adsorbate-free Ge(100) with buckled Ge-Ge dimers in a p(2×2) arrangement, surface Ge atom (bonded to 3 Ge, and to F of the adsorbate; 0.5 Å below the adsorbate-free surface's top heavy atom; one of 2 alike) beside the adsorbed product of the step WF5* → WF4* + F* (earlier: WF6 dissociates at its bond to F), at a coverage of 0.78/nm² by r2SCAN+rVV10 (remark: the product may have lower forms) -> shortest bond length Ge-Ge 2.46 Å, longest bond length Ge-Ge 2.52 Å, bond length Ge-F (to the adsorbate) 1.76 Å